First-principles data

Q: What does r2SCAN+rVV10 give for PdZrTe₃ (#11)?
A: The Pd 4d projected DOS at the Fermi level (states/eV per Pd atom) is 0.58, the Zr 4d projected DOS at the Fermi level (states/eV per Zr atom) is 0.58, the Te 5s projected DOS at the Fermi level (states/eV per Te atom) is 0.017 and the Te 5p projected DOS at the Fermi level (states/eV per Te atom) is 0.58.

Task: estimate the r²SCAN result for Sc₈InGa₂ (#71).
Answer: Sc 3d projected DOS at the Fermi level (states/eV per Sc atom) 0.67, In 5s projected DOS at the Fermi level (states/eV per In atom) 0.008, In 5p projected DOS at the Fermi level (states/eV per In atom) 0.15, Ga 4s projected DOS at the Fermi level (states/eV per Ga atom) 0.009 and Ga 4p projected DOS at the Fermi level (states/eV per Ga atom) 0.14